{"compound": "trigonal In2Al2NP3", "space_group": "P3m1, #156", "system": "neutral N vacancy, 32-atom simulation cell, with respect to the elemental phases", "method": "DFT-LDA", "remark": "doubtful: it includes the strain energy of another functional's geometry", "formation energy [eV]": 1.02}
{"compound": "monoclinic RuBiO4", "space_group": "P21/c, #14", "method": "HSE", "calculated band gap [eV]": 0.00}
{"compound": "tetragonal Zr3Pd12In", "space_group": "P4/mmm, #123", "system": "neutral Zr vacancy (site 2 of 2), 32-atom simulation cell, with respect to the elemental phases", "method": "r²SCAN+SOC", "remark": "doubtful: it includes the strain energy of another functional's geometry", "formation energy [eV]": 4.99}
{"compound": "orthorhombic TaMoRh8", "space_group": "Cmmm, #65", "method": "PET-OMat-S (machine-learned potential)", "shear modulus (Hill average) [GPa]": 121.5, "Young's modulus (Hill average) [GPa]": 311.0, "highest zone-centre vibration of the computed cell [cm⁻¹]": 220.8, "energy of mixing from MoRh4 and TaRh4 in the I4/mmm structure [meV/atom]": -10.32, "Poisson's ratio (Hill average)": 0.280, "longitudinal speed of sound in a polycrystal [km/s]": 5.639}